Formula; Theory; Remark; Result
Sb24.5As24Ge11.5Se40 glass; a learned potential; -; "mass density (ρ) 4.935 g/cm^3; number density n 33.87 atoms/nm³; mean coordination number 2.842"
glassy Fe36Co24B20Ta20; DFT-r2SCAN; a learned potential made the glass; "mass density (ρ) 10.51 g/cm^3; mean coordination number 12.0; mean nearest-neighbour bond distance 2.533 Å; ΔE_f -0.0264 eV per atom"
76.5ZrO2–23.5Ta2O5 glass (mol%); r2SCAN+rVV10; a learned potential made the glass; "mass density (ρ) 6.576 g/cm^3; Young's modulus E 120 GPa; mean cationic coordination number ⟨CN⟩ 6.34; mean nearest-neighbour bond distance 2.080 Å; ΔE_f -3.39 eV per atom"
40.7Nb2O5–22La2O3–37.4HfO2 glass (mol%); r2SCAN+rVV10; a learned potential made the glass; "mass density (ρ) 5.962 g/cm^3; Young's modulus E 88.0 GPa; mean cationic coordination number ⟨CN⟩ 6.31; mean nearest-neighbour bond distance 2.173 Å; ΔE_f -3.31 eV per atom"
29Al2O3–38.7SiO2–32.3MgO glass (mol%); r2SCAN+rVV10; a learned potential made the glass; "mass density (ρ) 2.866 g/cm^3; Young's modulus E 106 GPa; mean cationic coordination number ⟨CN⟩ 4.36; mean nearest-neighbour bond distance 1.818 Å; ΔE_f -3.08 eV per atom"
SiO0.878N0.748 glass; r2SCAN+rVV10; a learned potential made the glass; "mass density (ρ) 2.657 g/cm^3; Young's modulus E 152 GPa; mean cationic coordination number ⟨CN⟩ 3.99; mean nearest-neighbour bond distance 1.690 Å; ΔE_f -1.96 eV per atom"
80.2SiO2–19.8Al2O3 glass (mol%); r2SCAN+rVV10; a learned potential made the glass; "mass density (ρ) 2.305 g/cm^3; Young's modulus E 81.2 GPa; mean cationic coordination number ⟨CN⟩ 4.04; mean nearest-neighbour bond distance 1.667 Å; ΔE_f -3.00 eV per atom"
amorphous Ge18Ga10Te57S15; r2SCAN+rVV10; a learned potential made the glass; "mass density (ρ) 4.988 g/cm^3; Young's modulus E 22.5 GPa; mean coordination number 2.66; mean nearest-neighbour bond distance 2.578 Å; ΔE_f -0.107 eV per atom"
Ge33Si17Te50 glass; r2SCAN+rVV10; a learned potential made the glass; "mass density (ρ) 4.893 g/cm^3; Young's modulus E 27.9 GPa; mean coordination number 3.00; mean nearest-neighbour bond distance 2.592 Å; ΔE_f 0.0653 eV per atom"
32.8Al2O3–29.1Y2O3–23.5SiO2–14.6TiO2 glass (mol%); a learned potential; -; "mass density (ρ) 3.828 g/cm^3; number density n 78.18 atoms/nm³; mean cationic coordination number 5.241"
74.9HfO2–11.3SiO2–11.3TiO2–2.6Ta2O5 glass (mol%); r2SCAN+rVV10; a learned potential made the glass; "mass density (ρ) 8.013 g/cm^3; Young's modulus E 136 GPa; mean cationic coordination number ⟨CN⟩ 5.98; mean nearest-neighbour bond distance 2.049 Å; ΔE_f -3.54 eV per atom"
amorphous Ge29Ga15S56; a learned potential; -; "mass density (ρ) 3.387 g/cm^3; number density n 41.23 atoms/nm³; mean coordination number 2.958"